According to r²SCAN+rVV10 with HSE06 band edges, AgScO2 (01-12) on top of SnO2 (100), coincidence cell 3 has a valence offset (film less substrate) of 1.34 eV and a conduction offset (film less substrate) of 2.01 eV.
At the r²SCAN+rVV10 with HSE06 band edges level, GaGeTe (0001) on top of cubic GeTe (111) shows a valence offset (film less substrate) of -0.424 eV and a conduction offset (film less substrate) of 0.0980 eV.
At the r²SCAN+rVV10 with HSE06 band edges level, GeAsSe (001) on top of triclinic HfZrO4 (001) [baddeleyite (001)] shows a valence offset (film less substrate) of 1.41 eV and a conduction offset (film less substrate) of -1.68 eV.
At the r²SCAN+rVV10 with HSE06 band edges level, F-43m InAs(100) on F-43m ScNiSb(100), fit 3 shows a valence offset (film less substrate) of -0.640 eV and a conduction offset (film less substrate) of -0.710 eV.